According to HSE06, the Ru_Ga defect in GaAs (total spin moment of 1 μB in the 0 charge state and 2 μB in the -1 charge state) (remark: the spin is unsure; such energies were too low in their lab check) has a vertical emission energy if radiative (electron capture at charge 0) of 0.12 eV, a vertical photoionization energy (electron release from charge -1) of 0.46 eV, a vertical emission energy if radiative (hole capture at charge -1) of 0.89 eV and a vertical photoionization energy (hole release from charge 0) of 1.23 eV. At the HISS level, Mn on Hf's site in HfZrO4 (Pc) (net spin 2 μB at charge +1 and 3 μB at charge 0) (remark: the spin is unsure; may be a broken-symmetry spin state; such values missed their lab check) shows a vertical emission energy if radiative (electron capture at charge +1) of 3.78 eV and a vertical photoionization energy (electron release from charge 0) of 6.36 eV.